Task: estimate the TPSS result for Nb3Sn2Ta3 [Pmm2] (remark: doubtful: it includes the strain energy of another functional's geometry).
Answer: enthalpy of formation -0.1 eV per atom

Q: What does GGA-PBEsol give for Al5InN5Sb [P3m1] ((0001) in-plane biaxial strain of +2%)?
A: The mean atomic volume is 14 Å³ per atom.